| crystal | symmetry | case | theory | total spin moment per cell [μ_B] | max. atomic spin moment ms [μ_B] |
|---|---|---|---|---|---|
| Zr2TiGeO8 | #3 | Bi_Ge defect, 1 out of 4 | SOGGA | 0.999 | 0.193 |